Computed values

- Ag<sub>5</sub>BrI<sub>4</sub> [No. 139]: mBEEF (remark: doubtful: it includes the strain energy of another functional's geometry) E<sub>form</sub> -0.3 eV atom⁻¹
- Au<sub>3</sub>PdSc<sub>2</sub> [No. 99]: MACE-MPA-0 (machine-learned potential) E<sub>form</sub> -0.8 eV atom⁻¹
- CdTe<sub>5</sub>Zn<sub>4</sub> [No. 156]: GGA-PBEsol E<sub>form</sub> -0.4 eV atom⁻¹
- S<sub>3</sub>SeTiZr [No. 8]: r²SCAN (remark: doubtful: it includes the strain energy of another functional's geometry) E<sub>form</sub> -1.6 eV atom⁻¹
- InAl5P6 [R3]: SCAN E<sub>form</sub> -0.7 eV atom⁻¹
- Cu<sub>2</sub>FeMnN<sub>2</sub>Ni<sub>4</sub> [No. 139]: optB86b-vdW (remark: not the ground state; doubtful: it includes the strain energy of another functional's geometry) E<sub>form</sub> -0.1 eV atom⁻¹
- BaBi<sub>2</sub>Cu<sub>2</sub> [No. 129]: OFR2 E<sub>form</sub> -0.4 eV atom⁻¹
- In3AlSb4 [R3m]: PET-OMAD-S (machine-learned potential) E<sub>form</sub> -0.1 eV atom⁻¹
- FeMn<sub>3</sub> [No. 221]: r²SCAN E<sub>form</sub> 0.6 eV atom⁻¹
- SrHfCoAs2 [I-4m2]: HSE E<sub>form</sub> -0.9 eV atom⁻¹
- CsHgLiS<sub>2</sub> [No. 119]: DFT-LDA E<sub>form</sub> -1.0 eV atom⁻¹
- BKMgN<sub>2</sub> [No. 119]: PET-OMAD-S (machine-learned potential) E<sub>form</sub> -0.4 eV atom⁻¹
- La<sub>2</sub>S<sub>2</sub>Te [No. 164]: PET-OMat-S (machine-learned potential) E<sub>form</sub> -2.1 eV atom⁻¹
- HgIO<sub>2</sub>Sb [No. 11]: r2SCAN+D3(BJ) E<sub>form</sub> -0.9 eV atom⁻¹
- AlMnNiPt [No. 216]: MACE-MPA-0 (machine-learned potential) E<sub>form</sub> -0.6 eV atom⁻¹
- Al<sub>2</sub>Co<sub>3</sub>Sc [No. 123]: RPA@r2SCAN E<sub>form</sub> -0.4 eV atom⁻¹
- AgCaClTe [No. 166]: DFT-LDA E<sub>form</sub> -1.4 eV atom⁻¹
- AuNCO [Cmcm]: rev-vdW-DF2 E<sub>form</sub> 0.3 eV atom⁻¹
- Cd<sub>2</sub>Hg<sub>2</sub>MgSe<sub>5</sub> [No. 160]: AM05 E<sub>form</sub> -0.6 eV atom⁻¹
- Ga<sub>2</sub>MoTa<sub>2</sub>V [No. 115]: r²SCAN E<sub>form</sub> -0.3 eV atom⁻¹
- Na2CdSiSeTe3 [Cm]: GGA-PBEsol E<sub>form</sub> -0.5 eV atom⁻¹
- Hf2SiGe [Amm2]: r²SCAN E<sub>form</sub> -0.7 eV atom⁻¹
- Sb<sub>2</sub>TeY<sub>3</sub> [No. 164]: HSE E<sub>form</sub> -1.5 eV atom⁻¹
- Ti2SiSb3 [P-4m2]: MS2 E<sub>form</sub> -0.4 eV atom⁻¹